DFT results

r²SCAN run on Nb₂Si₃Te (P4mm) finished: volume = 17.1 Å³/atom
r2SCANh run on Ca7Ga16TeSe16S16 (P2) finished: ΔE_f = -1.16 eV per atom